DFT results

Formula, Symmetry, System, Theory, Result
hexagonal LiAl₃B₈, P6/mmm, spin-orbit: if heavy, r2SCAN with the coupling to phonons, "γ (r2SCAN, with SOC correction if any) 4.63 mJ/(mol K²)"
CsK8Br, R-3m, -, r²SCAN, ρ_calc 1.22 g/cm³; energy above the lowest-energy combination of other phases 14 meV atom⁻¹; cohesive energy (E_coh) 1.28 eV/atom; D(E_F) 0.65 per eV per atom
BaPd5Sb4, I-4, (100) surface, GGA-PBEsol, E_surf 0.68 J m⁻²
monoclinic Ca₃Mo₂O₇, Cc, -, r2SCAN+U, volume 12.7 Å^3/atom
monoclinic PbGeS₂, P2₁/c, -, HSE, computed minimum direct energy gap 1.99 eV
pyrochlore Hg₂Ta₂O₇, -, -, HSE, E_form -2.00 eV/atom
tetragonal ordered K₁.₅Na₁.₅Bi, P4/nmm, -, "r2SCAN+rVV10, quasi-harmonic to first order", isochoric temperature derivative of pressure at 300 K from r2SCAN 1.94 MPa/K; r2SCAN-calculated mean Grüneisen constant at 300 K 1.54; r²SCAN orientation-averaged coefficient of linear thermal expansion at 300 K 37.6 10⁻⁶/K
orthorhombic CsNaHg₂F₆, Pmc2₁, -, r²SCAN, E_form -2.12 eV/atom